r2SCAN+rVV10 gives a gain peak (mostly the C-O stretch of CO bonded to Ni) in the infrared difference spectrum (after less before, reacting groups only, field normal to the surface, 20 cm-1 line width) of the step Ni(CO)4 → Ni(CO)3* + CO* on uncovered (0001) face of ruthenium (1.0 nm² cell) (remark: not checked against measurements; the product may have lower forms) an infrared intensity gained (per cell, as that of one line of the same height) of 350 km/mol.